r2SCAN ΔSCF run on c-Si, Se–Se complex (Se_Si–Se_Si), charge +2, atom: Se with 3 Si at 2.39 to 2.40 Å, part of the defect (remark: such values missed their lab check, which had only other elements; one k-point can split like atoms by about 0.3 eV) finished: initial-state term of ΔEB(Se 3d) (reference: Se on the Si site, defect charge 0) = 0.14 eV